Simulation summary

zinc-blende GaAs in F-43m, interstitial F, charge +1, no free-carrier scattering by r²SCAN + T-matrix and Boltzmann transport (remark: this method missed its lab check on dopants that give free carriers; the defect's scattering is probably a little low; rough, as an atom is too loosely held to be harmonic; its structure depends on the supercell's size) -> concentration of defects at which the phonon thermal conductivity at 300 K falls by 10% 9.3e+18 cm^-3, concentration of defects at which the phonon thermal conductivity at 300 K falls by 50% 1.4e+20 cm^-3
WF$_{6}$ adsorbed on zinc-blende ZnS(110) with a H$_{2}$S layer of one per top Zn, 1/3 split into SH and H, 0.82 intact molecules per nm² by HSE06-D3//r²SCAN+rVV10 (remark: not checked against measurements) -> adsorption energy, defined as E(adsorbate/surface) − E(surface) − E(free adsorbate) -0.41 eV
RuH$_{2}$(PF$_{3}$)$_{4}$* → RuH$_{2}$(PF$_{3}$)$_{3}$* + PF$_{3}$* on Al-terminated RuAl(100) with 4.3 C$_{2}$H$_{5}$ nm⁻² preadsorbed, simulation cell of 1.61 nm² in the surface plane by harmonic transition-state theory on rev-vdW-DF2 (remark: this method missed its lab check on clean surfaces' barriers; an adsorbed state may be short-lived; only a state on top of the layer, and a chemisorbed one may have been missed; the barrier may be too high, as the path starts above the reactants' lowest state; may be too fast, as any rise to the separated fragments isn't counted) -> log10 of the forward rate coefficient in s⁻¹ at 200 °C -2.8, log10 of the forward rate coefficient in s⁻¹ at 300 °C -0.1, log10 of the forward rate coefficient in s⁻¹ at 400 °C 1.7
free-standing α-Al$_{2}$O$_{3}$(0001) thin film (corundum, R$\bar{3}$c, 7 cation layers), indexed with a 4.8 × 4.8 × 13.0 Å unit cell, 2×2 lateral cell, unpassivated faces, 2 Mg at Al sites plus 1 vacant O site per 78 Å² cell, dopants in the innermost layers by r²SCAN+rVV10 (remark: not checked against measurements; the k-mesh can miss a band edge) -> E$_{vac}$ − E$_{VBM}$ averaged over both surfaces 6.67 eV, E$_{vac}$ − E$_{CBM}$ averaged over both faces 2.48 eV, calculated band-gap energy (counting any surface states) 4.19 eV
the aqueous equilibrium [Te(C6H5O7)(OH)4]⁻ ⇌ [TeO(C6H5O7)(OH)3]²⁻ + H⁺, ligand, in any protonation state: citrate by PBE0-D3(BJ)/SMD//B3LYP-D4 with 12 explicit outer waters (remark: the same calculation in ωB97M-V/SMD missed its lab check; the method's mean absolute error on like measurements is 2.2 log units) -> −log₁₀ K$_{a}$ (T = 25 °C) 3.6
pristine W(110), surface W atom (bonded to 10 W, and to Cl and Ti of the adsorbate; 0.1 Å above the adsorbate-free surface's top heavy atom; one of 3 alike) beside the adsorbed product of the step TiCl4 → TiCl3* + Cl*, surface concentration Γ = 0.88 nm⁻² by RPBE ΔSCF on r²SCAN+rVV10 geometries (remark: its lab check passed, but had no case like this; the product may have lower forms) -> BE(W 4f7/2) relative to the Fermi edge with single-line experimental calibration 31.30 eV, ΔBE(W 4f7/2) vs. the substrate peak -0.09 eV
germanium (Ge), C-N pair (C$_{\mathrm{Ge}}$–N$_{\mathrm{Ge}}$), total spin moment of 1 μB in the -2 charge state and 0 μB in the -3 charge state by HISS (remark: it has rearranged away from the named sites; one charge is never the lowest (negative U); such values missed their lab check) -> photoluminescence linewidth at 0 K for recombination of a valence-band hole with the defect in charge state -3 0.08 eV
amorphous Si$_{3}$N$_{4}$ surface bearing 4.3 F nm⁻² and 4.3 NH nm⁻², C atom (in CO; bonded to O, and to N and Si of the surface) of reacted CO (inserted into a surface Si-N bond), surface concentration Γ = 0.86 nm⁻² by HSE06 ΔSCF on r²SCAN+rVV10 geometries (remark: its lab check passed, but had no case like this; one small patch, and a learned potential made the glass; the surface is metastable, as it has a lower form; other products may be lower; less sure, as electrons probably drifted into a level that the hole pulls down) -> C 1s BE (vs. E$_{vac}$ of the adsorbate-free surface, one-point calibration to experiment) 292.07 eV